First-principles data

r2SCAN meta-GGA predicts that GaNi<sub>7</sub>B<sub>2</sub> in I4/mmm has a N(E<sub>F</sub>) of 0.56 per eV per atom. r2SCAN meta-GGA predicts that NASICON-type SrTi<sub>4</sub>P<sub>6</sub>O<sub>24</sub> has an elastic modulus c<sub>15</sub> of -2.2 GPa.